| crystal | system | method | remark | reaction energy from the separated reactants to the separated products [eV] |
|---|---|---|---|---|
| clean ruthenium (0001) surface | reaction [C4H9S]* + HfCp(OMe)3 → OMe* + [C4H9S]Hf(C5H5)(OMe)2 (HfCp(OMe)3 = (cyclopentadienyl)trimethoxohafnium) at a full inhibitor layer of butanethiol (bound by BuSH → C4H9S* + ½ H2; 5.7 per nm²), less one molecule per cell,, cell footprint 1.57 nm² | rev-vdW-DF2//r2SCAN+rVV10 | not checked against measurements; the separated products may be too high | 2.10 |